DFT results

tetragonal Ga2YLa (#123), Sn_Ga, 1/16 substitution | DFT (PBEsol) | N(E) within ~0.4 eV of EF: 0.543 states/eV per atom
monoclinic gallium monosulfide (GaS) (#12), 2D sheet, 2-layer | PET-OMat-S+D3(BJ) (machine-learned potential) | energy of cleavage: 0.29 J m-2
tetragonal HgCd2MgS4 (#121), Ag_Mg, 1/4 substitution | DFT (PBEsol) (remark: doubtful) | M_tot per cell: 0.327 Bohr magnetons | maximum local spin moment: 0.059 Bohr magnetons
Ta2Ti2Cu3 (P3m1) | r2SCAN meta-GGA | N(E) within ~0.4 eV of EF: 1.000 states/eV per atom | Hill-averaged shear modulus GH: 70.46 GPa | E_Hill: 185.5 GPa | ΔH_mix relative to Ta4Cu3 (P6/mmm) and Ti4Cu3 (P6/mmm): -1.548 meV per atom | Poisson's ratio (Voigt–Reuss–Hill average): 0.316 | aggregate compressional wave velocity VP: 5.004 km/s